Simulation summary

At the r²SCAN+rVV10 level, Na<sub>3</sub>AlSe<sub>3</sub> in No. 14 shows an average QTAIM atomic volume of Na of 10.1 Å³, an average QTAIM atomic volume of Al of 5.9 Å³ and an average QTAIM atomic volume of Se of 45.6 Å³.

According to r2SCAN meta-GGA, HoAu in No. 63 has an average QTAIM atomic volume of Ho of 16.8 Å³ and an average QTAIM atomic volume of Au of 29.5 Å³.

According to r²SCAN+U, MnAm(SeO3)2Cl in P-1 has an average QTAIM atomic volume of Mn of 11.0 Å³, an average QTAIM atomic volume of Am of 17.4 Å³, an average QTAIM atomic volume of Se of 17.1 Å³, an average QTAIM atomic volume of Cl of 29.6 Å³ and an average QTAIM atomic volume of O of 14.3 Å³.

According to r²SCAN+U, WSi<sub>2</sub>O<sub>6</sub> in No. 15 has an average QTAIM atomic volume of W of 11.5 Å³, an average QTAIM atomic volume of Si of 2.7 Å³ and an average QTAIM atomic volume of O of 15.5 Å³.

At the r²SCAN+rVV10 level, tetragonal CsPb<sub>2</sub>Br<sub>5</sub> shows an average QTAIM atomic volume of Cs of 36.2 Å³, an average QTAIM atomic volume of Pb of 24.2 Å³ and an average QTAIM atomic volume of Br of 36.6 Å³.

At the r2SCAN meta-GGA level, TaRh in No. 123 shows an average QTAIM atomic volume of Ta of 13.8 Å³ and an average QTAIM atomic volume of Rh of 17.4 Å³.

According to r2SCAN meta-GGA, Pd<sub>3</sub>Zn<sub>5</sub> in No. 65 has an average QTAIM atomic volume of Pd of 17.1 Å³ and an average QTAIM atomic volume of Zn of 12.1 Å³.

According to r²SCAN+rVV10, TaI2Br3 in Pmmn has an average QTAIM atomic volume of Ta of 14.6 Å³, an average QTAIM atomic volume of I of 50.9 Å³ and an average QTAIM atomic volume of Br of 40.9 Å³.